Relaxed structures from a DFT study of these cases:
- a Si vacancy with added H near the interface of SiO2 on 4H-SiC(11-20)
- a Si vacancy near the interface of SiO2 on 4H-SiC(11-20)

They can include metastable forms and reference structures, such as a clean host or a free molecule. Learned potentials proposed many of the starting structures, and made any amorphous part.

A periodic cell (C80H5O57Si105, charge +1), relaxed in r2SCAN:
247
Lattice="10.6618 0 0 0 10.0772 0 0.455 0.5969 26.1351" pbc="T T T"
C 8.094 2.118 0.518
Si 2.795 0.161 0.614
C 2.811 2.083 0.583
C 6.408 9.523 0.605
Si 8.108 0.216 0.704
Si 4.561 5.192 0.714
C 4.542 7.081 0.656
C 10.042 7.225 0.735
Si 6.333 7.627 0.651
Si 1.006 2.635 0.757
Si 6.32 2.727 0.76
C 0.922 4.532 0.775
C 6.326 4.599 0.81
Si 9.911 5.356 0.78
C 1.079 9.517 0.754
Si 1.168 7.672 0.879
Si 9.009 2.732 2.129
Si 0.114 0.174 2.217
Si 5.436 0.153 2.15
Si 3.685 2.671 2.178
C 3.673 4.554 2.237
C 7.258 7.11 2.213
Si 3.707 7.715 2.243
Si 9.035 7.773 2.222
C 3.663 9.619 2.192
C 9.002 9.661 2.223
C 5.45 2.041 2.252
C 0.107 2.057 2.256
C 9.015 4.623 2.269
Si 1.9 5.164 2.282
Si 7.237 5.226 2.3
C 1.971 7.034 2.369
Si 2.788 0.168 3.741
Si 8.114 0.197 3.747
C 2.782 2.06 3.738
C 8.122 2.09 3.718
C 6.343 9.617 3.718
Si 1.001 2.68 3.786
Si 6.339 2.684 3.774
C 1.004 4.562 3.817
C 6.337 4.573 3.811
Si 4.565 5.2 3.777
Si 9.898 5.214 3.805
C 4.596 7.1 3.774
C 9.901 7.115 3.776
Si 1.021 7.72 3.817
Si 6.364 7.733 3.751
C 1.014 9.609 3.762
Si 0.119 0.166 5.301
Si 5.449 0.167 5.272
C 0.117 2.058 5.325
C 5.451 2.06 5.313
Si 3.672 2.683 5.287
Si 9.005 2.693 5.286
C 3.675 4.572 5.32
C 9.006 4.579 5.343
Si 1.9 5.202 5.334
Si 7.229 5.208 5.33
C 7.235 7.104 5.301
Si 3.681 7.723 5.303
Si 9.005 7.734 5.297
C 3.674 9.612 5.291
C 8.999 9.625 5.293
C 1.904 7.097 5.353
Si 2.783 0.165 6.832
Si 8.112 0.173 6.825
C 2.784 2.059 6.837
C 8.115 2.068 6.839
Si 6.337 2.686 6.847
C 4.56 7.098 6.846
C 9.892 7.103 6.837
Si 6.334 7.727 6.823
C 6.335 9.616 6.825
Si 1.007 2.682 6.858
C 1.011 4.571 6.877
C 6.343 4.574 6.87
Si 4.567 5.203 6.853
Si 9.898 5.209 6.873
Si 1.007 7.724 6.87
C 1.005 9.611 6.852
Si 8.993 7.724 8.345
C 5.449 2.061 8.394
C 10.777 2.058 8.411
Si 3.671 2.679 8.374
Si 9.005 2.691 8.379
C 3.686 4.567 8.401
C 9.008 4.576 8.44
Si 1.91 5.202 8.4
Si 7.228 5.206 8.398
C 1.888 7.096 8.421
C 7.214 7.1 8.365
Si 3.658 7.72 8.373
C 3.667 9.609 8.38
C 8.996 9.617 8.372
Si 5.442 10.245 8.363
Si 10.778 10.24 8.386
C 2.781 2.048 9.915
C 8.112 2.085 9.928
Si 1.012 2.672 9.945
Si 6.326 2.685 9.936
C 1.028 4.563 9.938
Si 4.555 5.202 9.947
C 4.518 7.093 9.915
C 9.897 7.092 9.873
Si 6.291 7.721 9.874
C 1.004 9.606 9.938
C 6.325 9.616 9.909
Si 2.783 10.23 9.924
Si 8.102 10.258 9.895
C 6.365 4.569 9.956
Si 9.941 5.203 9.961
Si 1.002 7.721 9.963
Si 8.909 7.765 11.272
Si 3.653 2.676 11.446
C 7.205 7.087 11.364
C 8.994 9.624 11.423
C 10.777 2.042 11.522
C 5.431 2.057 11.486
Si 9.018 2.641 11.468
C 3.642 4.562 11.496
Si 1.846 5.204 11.491
Si 7.276 5.199 11.482
Si 3.654 7.702 11.476
C 3.665 9.593 11.477
Si 5.434 10.238 11.453
Si 10.788 10.216 11.479
C 1.818 7.094 11.569
C 9.174 4.607 11.651
H 9.488 7.189 12.491
C 2.735 2.042 12.944
C 4.677 7.029 12.909
Si 6.427 7.727 12.925
C 8.087 2.022 12.973
Si 6.33 2.672 13.028
C 0.838 4.629 13.024
C 6.386 4.554 12.995
C 9.967 4.74 12.961
Si 4.599 5.157 13.005
C 1.008 9.616 13.037
C 6.322 9.616 12.979
Si 2.776 10.215 13.021
Si 8.099 10.193 12.974
Si 1.002 2.668 13.076
Si 1.024 7.737 13.248
C 9.226 4.614 14.251
Si 9.001 2.666 14.395
Si 7.378 5.294 14.387
C 7.475 7.143 14.393
Si 3.95 7.666 14.439
C 9.052 9.54 14.426
Si 3.589 2.587 14.469
Si 9.329 7.683 14.474
C 3.763 9.51 14.52
Si 10.739 10.212 14.537
C 5.381 2.03 14.569
C 10.733 2.013 14.619
C 3.745 4.488 14.585
Si 2.017 5.32 14.648
C 2.185 7.181 14.63
Si 5.496 10.208 14.589
H 8.519 9.805 15.347
H 2.889 2.079 15.663
O 4.956 7.239 15.691
O 6.562 4.969 15.764
O 6.325 9.452 15.794
O 8.403 2.4 15.894
O 5.496 2.695 15.876
O 1.036 4.984 15.887
Si 10.102 5.273 15.854
O 9.765 6.864 15.876
Si 6.492 7.807 15.924
O 0.619 9.434 15.867
O 3.137 9.457 15.867
O 0.299 2.403 16.028
Si 5.078 4.304 15.973
Si 1.86 8.393 16.032
Si 9.618 2.805 16.932
O 9.53 4.429 17.11
O 4.493 4.675 17.411
O 7.108 7.47 17.383
O 1.683 7.589 17.399
O 9.554 2.089 18.331
Si 7.246 8.089 18.899
Si 4.608 4.313 18.983
Si 1.757 7.804 19
O 8.655 8.898 18.976
O 5.902 8.969 19.092
O 3.321 8.101 19.241
O 3.945 2.889 19.255
O 6.168 4.274 19.375
O 0.663 8.935 19.371
O 3.895 10.494 19.586
Si 4.477 9.037 19.849
Si 9.321 2.126 19.936
O 3.827 5.402 19.859
O 1.439 6.476 19.872
Si 9.87 9.228 20.018
O 7.287 7.043 20.122
Si 3.343 1.759 20.217
O 1.737 1.921 20.231
O 7.78 2.418 20.264
O 9.747 0.685 20.466
O 10.233 3.233 20.669
Si 6.893 3.684 20.702
Si 2.538 5.7 20.791
Si 1.044 2.956 21.271
O 1.863 4.349 21.341
O 7.779 4.849 21.356
O 9.749 8.418 21.396
O 4.653 8.662 21.409
Si 7.228 6.344 21.585
O 3.729 1.804 21.782
O 5.794 3.283 21.789
O 3.073 6.605 22.026
O 5.706 6.374 22.146
Si 4.458 7.379 22.381
Si 4.997 2.212 22.677
O 8.152 6.995 22.737
O 1.015 2.311 22.765
Si 9.007 8.359 22.822
O 5.904 0.927 22.971
O 7.995 9.575 23.126
Si 7.192 0.66 23.913
O 8.077 2.024 23.924
O 4.437 7.899 23.908
O 10.035 3.774 24.036
O 10.15 8.284 23.968
O 4.518 2.878 24.054
Si 0.853 3.135 24.147
O 2.216 4.027 24.333
O 7.583 4.56 24.431
Si 8.64 3.305 24.738
Si 3.625 3.668 25.122
Si 3.962 8.353 25.372
Si 10.301 8.983 25.406
O 6.47 10.469 25.371
O 4.309 5.095 25.529
Si 7.758 5.794 25.498
O 7.44 7.418 25.458
O 0.966 9.958 25.529
O 3.867 9.992 25.478
O 9.145 10.114 25.523
O 0.753 2.453 25.622
H 6.004 2.879 25.735
O 9.367 5.647 25.681
O 2.472 7.744 25.698
H 1.903 5.528 26.04

A periodic cell (C80H5O57Si105, charge +1), relaxed in r2SCAN:
247
Lattice="10.6618 0 0 0 10.0772 0 0.455 0.5969 26.1351" pbc="T T T"
C 8.113 2.114 0.509
Si 2.813 0.156 0.603
C 2.832 2.078 0.573
C 4.561 7.077 0.643
Si 6.352 7.625 0.644
C 6.428 9.52 0.597
Si 8.129 0.212 0.693
Si 1.028 2.633 0.75
Si 4.581 5.188 0.703
C 10.057 7.221 0.721
C 1.094 9.513 0.737
Si 6.34 2.725 0.754
C 0.943 4.53 0.764
C 6.346 4.596 0.805
Si 9.931 5.352 0.77
Si 1.182 7.669 0.868
Si 5.459 0.151 2.145
Si 9.032 2.73 2.12
Si 0.135 0.172 2.204
C 5.473 2.039 2.248
C 0.13 2.055 2.247
Si 3.708 2.669 2.169
C 3.696 4.553 2.228
C 7.28 7.109 2.208
Si 3.73 7.713 2.231
Si 9.056 7.772 2.212
C 3.685 9.617 2.181
C 9.023 9.659 2.214
C 9.038 4.621 2.261
Si 1.923 5.163 2.27
Si 7.26 5.224 2.294
C 1.993 7.033 2.354
Si 2.813 0.167 3.73
Si 8.139 0.196 3.743
C 2.807 2.059 3.73
C 8.147 2.089 3.712
Si 6.392 7.732 3.749
C 1.039 9.609 3.749
C 6.369 9.616 3.714
Si 1.025 2.68 3.776
Si 6.364 2.683 3.77
C 1.03 4.561 3.806
C 6.364 4.573 3.808
Si 4.591 5.2 3.767
Si 9.924 5.214 3.796
C 4.624 7.099 3.762
C 9.927 7.115 3.767
Si 1.048 7.719 3.801
Si 0.147 0.168 5.289
Si 5.478 0.167 5.271
C 0.142 2.058 5.313
C 5.478 2.06 5.31
Si 3.7 2.683 5.277
Si 9.031 2.693 5.279
C 3.704 4.573 5.312
C 9.035 4.58 5.338
Si 1.928 5.202 5.32
Si 7.259 5.208 5.329
C 1.938 7.098 5.329
C 7.269 7.105 5.303
Si 3.716 7.723 5.29
Si 9.039 7.734 5.295
C 3.702 9.612 5.281
C 9.027 9.625 5.292
Si 2.814 0.166 6.821
Si 8.141 0.173 6.829
C 2.811 2.061 6.827
C 8.141 2.067 6.834
Si 1.033 2.684 6.843
Si 6.364 2.686 6.846
Si 4.601 5.205 6.844
C 4.607 7.099 6.831
C 9.932 7.106 6.837
Si 1.05 7.726 6.842
Si 6.377 7.728 6.833
C 1.035 9.614 6.837
C 6.366 9.616 6.828
C 1.041 4.572 6.863
C 6.375 4.576 6.872
Si 9.928 5.211 6.867
C 5.476 2.064 8.396
C 10.798 2.06 8.39
Si 3.698 2.683 8.363
Si 9.026 2.689 8.374
C 3.72 4.573 8.395
C 9.036 4.575 8.434
Si 1.944 5.205 8.38
Si 7.262 5.209 8.404
C 1.955 7.1 8.37
C 7.27 7.102 8.382
Si 3.729 7.723 8.36
Si 9.04 7.726 8.361
C 3.701 9.611 8.37
C 9.023 9.618 8.382
Si 5.476 10.243 8.37
Si 10.801 10.245 8.369
C 2.795 2.053 9.893
C 8.129 2.079 9.924
Si 1.027 2.68 9.919
Si 6.349 2.691 9.94
C 1.048 4.563 9.914
Si 4.597 5.207 9.94
C 4.629 7.098 9.904
C 9.959 7.091 9.87
Si 1.06 7.724 9.878
Si 6.416 7.724 9.927
C 1.018 9.616 9.918
C 6.357 9.615 9.928
Si 2.797 10.238 9.899
Si 8.129 10.243 9.919
C 6.401 4.582 9.972
Si 9.964 5.207 9.952
Si 3.656 2.678 11.426
C 1.938 7.092 11.412
Si 3.715 7.71 11.414
Si 9.2 7.747 11.438
Si 10.775 10.262 11.449
C 5.435 2.068 11.482
C 10.775 2.071 11.485
Si 9.016 2.657 11.459
C 3.655 4.561 11.477
Si 1.872 5.207 11.451
Si 7.308 5.21 11.515
C 7.379 7.103 11.493
C 3.664 9.602 11.452
C 9.011 9.633 11.471
Si 5.434 10.25 11.453
C 9.173 4.607 11.647
C 2.707 2.044 12.906
C 4.662 7.036 12.885
Si 0.96 7.756 12.867
C 8.076 2.052 12.974
Si 0.982 2.687 13.038
Si 6.312 2.686 13.037
C 0.825 4.644 13.006
C 6.364 4.571 13.012
C 9.945 4.801 12.953
Si 4.574 5.162 12.999
Si 6.409 7.75 12.967
C 0.939 9.625 13.002
C 6.293 9.632 12.993
Si 2.725 10.222 12.976
Si 8.066 10.219 13.005
H 9.947 7.356 13.951
C 9.184 4.71 14.266
Si 3.794 7.669 14.344
Si 3.537 2.596 14.439
Si 8.988 2.736 14.384
Si 7.3 5.321 14.435
C 1.97 7.207 14.436
C 7.235 7.175 14.548
C 3.674 9.511 14.455
Si 10.652 10.208 14.524
C 5.327 2.034 14.558
C 10.707 2.029 14.578
C 3.672 4.504 14.568
Si 1.905 5.337 14.574
C 8.904 9.641 14.574
Si 5.404 10.211 14.575
Si 8.925 7.804 14.907
H 8.421 10.173 15.403
H 2.831 2.074 15.623
O 4.663 7.225 15.703
O 6.478 4.94 15.796
O 6.108 9.442 15.849
O 3.006 9.454 15.772
O 8.398 2.442 15.883
O 5.407 2.681 15.877
O 0.946 5.109 15.864
Si 10.006 5.353 15.923
Si 1.74 8.375 15.931
O 0.505 9.424 15.862
O 0.3 2.425 15.985
Si 4.985 4.291 15.975
Si 6.181 7.797 16.001
O 9.504 6.891 16.186
Si 9.631 2.805 16.917
O 9.526 4.413 17.149
O 1.653 7.559 17.305
O 4.393 4.65 17.414
O 6.836 7.45 17.439
O 9.582 2.053 18.3
Si 1.72 7.767 18.913
Si 7.128 8.097 18.922
O 8.582 8.829 18.929
Si 4.56 4.283 18.981
O 5.845 9.058 19.146
O 3.293 8.046 19.167
O 3.968 2.826 19.25
O 6.126 4.297 19.348
O 0.6 8.88 19.289
O 3.715 10.438 19.594
O 1.402 6.451 19.806
Si 4.387 9.021 19.841
Si 9.285 2.086 19.896
O 3.76 5.334 19.883
Si 9.813 9.169 19.96
O 7.173 7.06 20.146
Si 3.294 1.746 20.222
O 1.699 1.968 20.224
O 7.741 2.42 20.173
O 9.677 0.628 20.407
O 10.161 3.18 20.688
Si 6.868 3.682 20.654
Si 2.464 5.689 20.78
Si 0.981 2.958 21.282
O 7.74 4.851 21.328
O 1.745 4.378 21.364
O 9.71 8.376 21.354
O 4.566 8.628 21.394
Si 7.167 6.332 21.595
O 5.787 3.254 21.749
O 3.713 1.785 21.779
O 3.003 6.594 22.014
O 5.646 6.34 22.16
Si 4.397 7.351 22.375
Si 4.993 2.198 22.657
O 8.105 6.994 22.731
O 1.003 2.292 22.766
Si 8.989 8.344 22.798
O 5.903 0.916 22.962
O 8.001 9.578 23.107
Si 7.195 0.657 23.901
O 8.078 2.023 23.913
O 4.412 7.885 23.894
O 10.142 8.277 23.941
O 4.536 2.879 24.035
O 10.047 3.77 24.033
Si 0.863 3.126 24.145
O 2.231 4.012 24.322
O 7.597 4.559 24.423
Si 8.649 3.3 24.729
Si 3.644 3.662 25.109
Si 3.971 8.347 25.364
Si 10.314 8.975 25.382
O 6.483 10.463 25.363
O 4.327 5.089 25.519
Si 7.778 5.791 25.492
O 7.462 7.416 25.453
O 0.982 9.949 25.509
O 3.882 9.986 25.467
O 9.162 10.111 25.509
O 0.767 2.447 25.62
H 6.021 2.877 25.731
O 9.386 5.642 25.673
O 2.484 7.736 25.69
H 1.922 5.525 26.027

A periodic cell (C80H5O57Si105, charge -1, net moment 2 μB), relaxed in r2SCAN:
247
Lattice="10.6618 0 0 0 10.0772 0 0.455 0.5969 26.1351" pbc="T T T"
C 8.105 2.117 0.511
Si 2.807 0.158 0.614
C 2.826 2.081 0.576
C 6.421 9.523 0.607
Si 8.121 0.215 0.706
Si 4.573 5.192 0.712
C 4.554 7.081 0.651
C 10.051 7.225 0.729
Si 6.345 7.627 0.655
C 1.087 9.517 0.746
Si 1.021 2.638 0.762
Si 6.331 2.728 0.761
C 0.935 4.534 0.767
C 6.339 4.6 0.804
Si 9.922 5.356 0.775
Si 1.176 7.673 0.88
Si 9.022 2.733 2.131
Si 0.128 0.175 2.218
Si 5.45 0.153 2.156
C 5.463 2.042 2.247
Si 3.698 2.672 2.18
C 3.686 4.556 2.229
C 7.272 7.111 2.211
Si 3.721 7.716 2.245
Si 9.048 7.775 2.227
C 3.676 9.62 2.185
C 9.016 9.662 2.218
C 0.121 2.059 2.252
C 9.029 4.624 2.254
Si 1.913 5.166 2.281
Si 7.25 5.227 2.3
C 1.984 7.037 2.361
Si 2.802 0.171 3.744
C 2.795 2.063 3.73
C 8.135 2.092 3.708
C 6.358 9.619 3.714
Si 8.13 0.199 3.753
Si 1.013 2.684 3.79
Si 6.352 2.686 3.777
C 1.018 4.566 3.807
C 6.35 4.576 3.801
Si 4.579 5.202 3.777
Si 9.911 5.216 3.798
C 4.613 7.103 3.765
C 9.916 7.119 3.771
Si 1.038 7.723 3.819
Si 6.381 7.735 3.76
C 1.029 9.613 3.754
Si 0.134 0.172 5.306
Si 5.466 0.17 5.282
C 0.129 2.063 5.316
C 5.465 2.063 5.305
Si 3.686 2.687 5.29
Si 9.017 2.698 5.289
C 3.689 4.577 5.306
C 9.02 4.584 5.314
Si 1.914 5.206 5.336
Si 7.244 5.211 5.332
C 1.924 7.102 5.338
C 7.255 7.108 5.3
Si 3.701 7.727 5.306
Si 9.026 7.737 5.312
C 3.69 9.616 5.283
C 9.014 9.629 5.289
Si 2.799 0.171 6.835
Si 8.13 0.177 6.839
C 2.796 2.065 6.824
C 8.128 2.07 6.827
C 4.586 7.104 6.834
C 9.916 7.11 6.841
Si 6.362 7.73 6.843
C 1.021 9.62 6.842
C 6.353 9.619 6.823
Si 1.017 2.691 6.863
Si 6.351 2.691 6.853
C 1.024 4.579 6.86
C 6.355 4.58 6.857
Si 4.58 5.208 6.853
Si 9.91 5.212 6.856
Si 1.029 7.73 6.867
C 5.459 2.067 8.385
C 10.79 2.07 8.399
Si 3.681 2.69 8.375
Si 9.013 2.701 8.388
C 3.684 4.578 8.378
C 9.03 4.586 8.371
Si 1.909 5.209 8.406
Si 7.253 5.208 8.399
C 1.918 7.107 8.392
C 7.252 7.106 8.373
Si 3.694 7.728 8.376
Si 9.029 7.729 8.388
C 3.685 9.617 8.369
C 9.016 9.619 8.37
Si 5.462 10.25 8.377
Si 10.79 10.254 8.392
C 2.789 2.062 9.899
C 8.119 2.058 9.913
Si 6.351 2.696 9.937
C 1.029 4.581 9.94
C 6.348 4.582 9.923
Si 4.585 5.206 9.92
C 4.591 7.101 9.892
C 9.924 7.107 9.911
Si 1.027 7.732 9.934
Si 6.368 7.728 9.915
C 1.013 9.625 9.927
C 6.345 9.618 9.91
Si 2.79 10.247 9.918
Si 8.123 10.251 9.915
Si 1.012 2.698 9.957
Si 9.909 5.21 9.955
C 8.965 4.547 11.349
Si 3.67 2.688 11.436
C 3.704 4.569 11.449
C 7.275 7.108 11.437
Si 3.704 7.714 11.427
C 3.681 9.605 11.45
C 9.003 9.624 11.443
C 5.447 2.071 11.477
C 10.775 2.084 11.511
Si 9.008 2.724 11.466
Si 1.917 5.22 11.48
Si 7.277 5.209 11.469
C 1.934 7.109 11.453
Si 9.057 7.712 11.465
Si 5.445 10.256 11.454
Si 10.779 10.261 11.479
C 2.742 2.032 12.915
C 4.649 7.04 12.899
C 8.085 2.046 12.994
Si 6.337 2.696 13.037
C 6.375 4.577 13.025
Si 4.599 5.16 13.002
C 9.958 7.265 13.007
Si 1.072 7.725 13.011
Si 6.387 7.74 12.95
C 1.008 9.624 13.011
C 6.306 9.631 12.986
Si 2.769 10.236 12.989
Si 8.088 10.229 12.981
Si 1.01 2.741 13.064
C 1.28 4.576 13.072
H 9.398 4.937 13.586
Si 3.57 2.604 14.435
Si 8.966 2.725 14.45
Si 3.86 7.684 14.398
C 8.988 4.583 14.539
Si 7.272 5.3 14.515
C 2.084 7.214 14.539
C 7.257 7.162 14.504
Si 9.023 7.698 14.53
C 3.727 9.527 14.481
C 8.979 9.567 14.477
Si 10.694 10.218 14.508
C 5.359 2.043 14.567
C 10.717 2.038 14.585
C 3.745 4.505 14.604
Si 2.005 5.335 14.611
Si 5.453 10.227 14.578
H 8.488 9.964 15.373
H 2.876 2.094 15.634
O 4.755 7.272 15.744
O 0.966 5.064 15.834
O 3.059 9.492 15.807
O 6.199 9.472 15.842
O 5.496 2.698 15.882
O 6.423 5.034 15.894
Si 10.018 5.312 15.898
O 9.701 6.925 15.862
Si 1.785 8.416 15.95
O 0.558 9.47 15.869
O 8.46 2.313 15.984
O 0.347 2.429 15.995
Si 4.993 4.284 15.994
Si 6.295 7.823 15.966
Si 9.695 2.808 16.939
O 9.618 4.425 17.225
O 1.67 7.621 17.349
O 4.344 4.599 17.436
O 6.93 7.497 17.436
O 9.7 2.067 18.349
Si 1.739 7.787 18.942
Si 7.163 8.134 18.912
Si 4.556 4.258 18.985
O 8.611 8.878 18.978
O 3.324 7.999 19.231
O 5.859 9.077 19.157
O 4.056 2.768 19.283
O 6.12 4.335 19.365
O 0.644 8.917 19.364
O 3.66 10.4 19.637
O 1.397 6.467 19.832
Si 9.32 2.111 19.908
O 3.727 5.265 19.915
Si 4.406 9.013 19.857
Si 9.843 9.209 19.998
O 7.766 2.449 20.15
O 7.191 7.095 20.15
Si 3.306 1.738 20.241
O 1.723 2.034 20.238
O 9.696 0.661 20.473
Si 6.882 3.697 20.643
O 10.16 3.204 20.748
Si 2.455 5.7 20.799
Si 0.987 2.989 21.313
O 7.75 4.866 21.325
O 1.716 4.422 21.439
O 9.73 8.395 21.384
O 4.611 8.645 21.419
Si 7.178 6.349 21.583
O 3.724 1.782 21.8
O 5.818 3.246 21.753
O 3.021 6.616 22.017
O 5.66 6.345 22.162
Si 4.417 7.362 22.383
Si 5.007 2.208 22.663
O 8.111 6.999 22.734
O 1.019 2.289 22.786
Si 8.992 8.349 22.812
O 5.907 0.921 22.979
O 7.997 9.578 23.122
Si 7.199 0.661 23.916
O 8.083 2.027 23.918
O 4.419 7.886 23.908
O 4.541 2.9 24.034
O 10.047 3.771 24.041
O 10.137 8.277 23.961
Si 0.864 3.128 24.159
O 2.23 4.017 24.333
O 7.597 4.562 24.425
Si 8.648 3.303 24.74
Si 3.643 3.665 25.119
Si 3.967 8.35 25.376
Si 10.305 8.979 25.4
O 6.48 10.471 25.372
O 4.321 5.096 25.522
Si 7.77 5.796 25.496
O 7.451 7.42 25.456
O 0.971 9.956 25.517
O 3.875 9.99 25.472
O 9.152 10.115 25.516
O 0.763 2.45 25.63
H 6.019 2.887 25.73
O 9.381 5.654 25.668
O 2.476 7.745 25.695
H 1.917 5.528 26.032

A periodic cell (C80H5O57Si105, charge +3), relaxed in r2SCAN:
247
Lattice="10.6618 0 0 0 10.0772 0 0.455 0.5969 26.1351" pbc="T T T"
C 8.099 2.122 0.514
Si 2.798 0.166 0.611
C 2.816 2.086 0.585
Si 6.338 7.631 0.645
C 6.413 9.527 0.599
Si 8.114 0.22 0.696
Si 4.567 5.196 0.707
C 4.547 7.085 0.652
C 10.045 7.228 0.731
Si 1.013 2.641 0.763
Si 6.325 2.731 0.756
C 0.928 4.537 0.776
C 6.331 4.602 0.808
Si 9.917 5.359 0.774
C 1.083 9.521 0.75
Si 1.17 7.676 0.876
Si 5.442 0.157 2.144
Si 9.016 2.736 2.122
Si 0.12 0.178 2.211
Si 3.694 2.675 2.173
C 3.68 4.558 2.236
C 7.264 7.114 2.213
Si 3.713 7.719 2.236
Si 9.04 7.778 2.216
C 3.67 9.622 2.19
C 9.008 9.665 2.22
C 5.458 2.044 2.252
C 0.113 2.061 2.26
C 9.022 4.627 2.267
Si 1.908 5.169 2.278
Si 7.244 5.231 2.294
C 1.977 7.038 2.367
Si 2.796 0.171 3.732
Si 8.122 0.201 3.741
C 2.791 2.063 3.739
C 8.13 2.094 3.72
Si 6.373 7.737 3.745
C 6.352 9.621 3.718
Si 1.009 2.684 3.781
Si 6.348 2.687 3.767
C 1.012 4.565 3.82
C 6.345 4.577 3.811
Si 4.574 5.204 3.768
Si 9.906 5.218 3.797
C 4.606 7.103 3.772
C 9.909 7.119 3.778
Si 1.029 7.724 3.809
C 1.023 9.613 3.761
Si 0.128 0.169 5.29
Si 5.459 0.17 5.264
C 0.125 2.06 5.325
C 5.461 2.063 5.314
Si 3.683 2.684 5.276
Si 9.015 2.697 5.278
C 3.683 4.574 5.32
C 9.015 4.583 5.344
Si 1.911 5.205 5.326
Si 7.239 5.213 5.321
C 1.917 7.099 5.349
C 7.247 7.108 5.306
Si 3.694 7.726 5.291
Si 9.017 7.738 5.294
C 3.685 9.614 5.29
C 9.009 9.629 5.297
Si 2.796 0.165 6.817
Si 8.122 0.179 6.82
C 2.794 2.059 6.836
C 8.125 2.072 6.844
Si 1.018 2.682 6.843
Si 6.348 2.689 6.837
Si 4.577 5.207 6.839
C 4.578 7.099 6.844
C 9.907 7.108 6.85
Si 6.351 7.731 6.82
C 1.018 9.612 6.85
C 6.348 9.618 6.829
C 1.018 4.571 6.883
C 6.351 4.577 6.872
Si 9.908 5.214 6.861
Si 1.022 7.726 6.852
C 5.46 2.063 8.398
C 10.785 2.053 8.403
Si 3.681 2.676 8.36
Si 9.015 2.692 8.372
C 3.687 4.565 8.404
C 9.02 4.58 8.438
Si 1.916 5.205 8.392
Si 7.245 5.214 8.379
C 1.913 7.094 8.41
C 7.241 7.106 8.379
Si 3.687 7.722 8.358
Si 9.012 7.738 8.353
C 3.682 9.608 8.378
C 9.008 9.624 8.382
Si 5.457 10.246 8.354
Si 10.787 10.237 8.369
C 2.786 2.046 9.913
C 8.132 2.089 9.946
Si 1.01 2.666 9.914
Si 6.346 2.679 9.924
C 6.369 4.569 9.944
Si 4.578 5.201 9.915
Si 9.918 5.242 9.942
C 4.574 7.089 9.908
C 9.917 7.113 9.9
Si 1.024 7.711 9.921
Si 6.347 7.736 9.885
C 1.014 9.605 9.94
C 6.342 9.622 9.918
Si 2.79 10.228 9.899
Si 8.123 10.249 9.904
C 1.008 4.55 9.964
Si 3.686 2.651 11.42
C 7.252 7.113 11.432
Si 3.694 7.688 11.428
Si 9.024 7.715 11.396
Si 5.438 10.238 11.441
C 5.45 2.052 11.486
C 10.767 2.079 11.513
Si 9.002 2.714 11.475
C 3.702 4.533 11.49
Si 1.93 5.114 11.473
Si 7.205 5.242 11.457
C 1.905 7.02 11.5
C 3.665 9.581 11.463
C 9.007 9.6 11.46
Si 10.777 10.228 11.458
C 9.093 4.688 11.627
C 2.748 2.02 12.928
Si 1.079 2.791 12.949
C 9.48 5.375 12.893
C 9.844 6.872 12.949
C 4.648 7.038 12.913
Si 6.381 7.756 12.944
C 8.079 2.041 12.981
Si 6.32 2.68 13.028
C 6.371 4.572 13.015
Si 4.602 5.17 12.999
Si 1.039 7.628 13.013
C 0.976 9.538 13.008
C 6.305 9.634 12.99
Si 2.755 10.193 12.983
Si 8.081 10.219 12.967
C 9.118 4.718 14.204
Si 8.996 2.804 14.322
Si 3.577 2.588 14.445
Si 3.899 7.722 14.405
C 9.006 9.541 14.436
C 10.732 2.07 14.495
Si 7.254 5.339 14.453
C 7.248 7.175 14.512
Si 9.005 7.686 14.482
C 3.722 9.545 14.492
Si 10.706 10.195 14.472
C 5.357 2.039 14.582
C 3.796 4.493 14.642
C 2.1 7.229 14.589
Si 5.461 10.222 14.578
Si 2.29 5.474 14.939
H 8.507 9.849 15.365
O 0.97 4.897 15.613
H 2.861 2.116 15.667
Si 10.051 5.375 15.715
O 4.77 7.269 15.744
O 9.81 6.97 15.767
O 3.09 9.511 15.833
O 6.209 9.482 15.839
O 8.451 2.493 15.853
O 5.505 2.642 15.912
O 6.548 4.936 15.86
O 0.597 9.558 15.87
O 10.937 2.388 16.008
Si 6.305 7.84 16.013
Si 1.8 8.473 16.023
Si 5.096 4.235 16.061
H 1.202 2.325 16.306
Si 9.514 2.93 16.98
O 9.596 4.54 17.031
O 1.646 7.588 17.341
O 4.408 4.624 17.438
O 6.977 7.469 17.425
O 9.546 2.209 18.348
Si 7.179 8.108 18.941
Si 4.571 4.278 19.033
Si 1.738 7.783 18.973
O 8.616 8.869 18.953
O 5.86 9.031 19.111
O 3.312 8.06 19.169
O 3.929 2.841 19.265
O 6.145 4.257 19.35
O 0.628 8.905 19.318
O 3.749 10.453 19.568
O 1.422 6.447 19.823
Si 4.416 9.032 19.843
O 3.79 5.37 19.889
Si 9.288 2.137 19.983
Si 9.84 9.199 19.995
O 7.216 7.055 20.143
Si 3.29 1.733 20.242
O 1.692 1.959 20.232
O 7.742 2.415 20.256
O 9.733 0.673 20.386
O 10.187 3.23 20.73
Si 6.851 3.683 20.706
Si 2.494 5.699 20.809
Si 1.011 2.962 21.315
O 7.731 4.853 21.35
O 1.805 4.365 21.367
O 9.73 8.416 21.381
O 4.59 8.653 21.393
Si 7.183 6.347 21.611
O 3.702 1.756 21.792
O 5.726 3.274 21.754
O 3.02 6.625 22.021
O 5.659 6.371 22.155
Si 4.415 7.383 22.39
Si 4.972 2.193 22.68
O 8.13 7.002 22.732
O 1.014 2.292 22.788
Si 8.997 8.361 22.823
O 5.908 0.928 22.958
O 7.997 9.588 23.108
Si 7.193 0.667 23.91
O 8.073 2.034 23.913
O 4.418 7.913 23.903
O 4.509 2.873 24.05
O 10.037 3.773 24.031
O 10.147 8.286 23.957
Si 0.851 3.132 24.167
O 2.215 4.024 24.335
O 7.585 4.567 24.424
Si 8.64 3.31 24.734
Si 3.626 3.67 25.124
Si 3.96 8.361 25.376
Si 10.305 8.987 25.398
O 6.473 10.472 25.365
O 4.314 5.096 25.524
Si 7.764 5.798 25.496
O 7.448 7.422 25.455
O 0.97 9.961 25.525
O 3.872 10 25.477
O 9.148 10.118 25.513
O 0.749 2.455 25.638
H 6.006 2.881 25.733
O 9.373 5.645 25.678
O 2.474 7.746 25.698
H 1.911 5.532 26.041
